{"formula": "ZrS2", "case": "sheet, +2.4% uniaxial strain in its plane, at right angles to a shortest lattice vector", "xc": "HSE06@PBE", "conduction band minimum below the vacuum level [eV]": 4.80}
{"formula": "InS", "case": "isolated sheet, +1% in-plane biaxial strain", "xc": "rSCAN", "conduction band minimum below the vacuum level [eV]": 3.72}